KYO2 (#194); DFT-HSE06; theoretical smallest direct gap 5.759 eV
SnBrI (#62), +0.5% (001) biaxial strain; DD-PBE0; theoretical smallest direct gap 3.207 eV